Hg$_{Si}$ in β-trisilicon tetranitride (ground-state structure at each charge state q) was studied in HSE06 (remark: the supercell may bias an open shell's anisotropy; it may have changed its form; not checked against measurements), where its change in formation energy at +2% biaxial strain in the (001) plane (charge -1, Fermi level at the valence band top) equals -833 meV. Within PBEsol, Cr$_{Ti}$ in B1 titanium(IV) carbide (remark: it may have changed its form; not checked against measurements) is found to have a change in formation energy at +2% biaxial strain in the (001) plane of 186 meV. Within HSE06, Te on Si's site in diamond cubic Si in Fd-3m (in its lowest form at each charge) (remark: a charge isn't stable at this strain) is found to have a change in formation energy at +2% biaxial strain in the (001) plane (charge 0) of -243 meV. O$_{N}$-F$_{i}$ in wurtzite gallium mononitride (ground-state structure at each charge state q) was studied in HSE06 (remark: it may have changed its form; not checked against measurements), where its change in formation energy at +2% biaxial strain in the (001) plane (charge 0) equals -206 meV. Within HSE06, Ta$_{i}$ in 4H-carborundum (ground-state structure at each charge state q) (remark: it may have changed its form; not checked against measurements) is found to have a change in formation energy at +2% biaxial strain in the (001) plane (charge +1, Fermi level at the valence band top) of -903 meV. Within HSE06, C on Si's site next to interstitial Cu in alpha-quartz SiO2 in P3221 (in its lowest form at each charge) (remark: it may have changed its form; not checked against measurements) is found to have a change in formation energy at +2% biaxial strain in the (001) plane (charge +1, Fermi level at the valence band top) of 229 meV. Within HSE06, Hf$_{In}$-Li$_{Zn}$ in InGaZnO$_{4}$ (indium gallium zinc oxide) in P2/m, monoclinic (cation-ordered cell, minimum-energy defect configuration for every charge state) (remark: the pair may not be bound; the supercell may bias an open shell's anisotropy; a charge isn't stable at this strain; not checked against measurements) is found to have a change in formation energy at +2% biaxial strain in the (001) plane (charge +2, Fermi level at the valence band top) of 200 meV. Within HSE06, N$_{O}$-Li$_{i}$ in baddeleyite-type hafnium(IV) oxide (ground-state structure at each charge state q) (remark: the pair may not be bound; the supercell may bias an open shell's anisotropy; it may have changed its form; not checked against measurements) is found to have a change in formation energy at +2% biaxial strain in the (001) plane (charge +3, Fermi level at the valence band top) of -300 meV.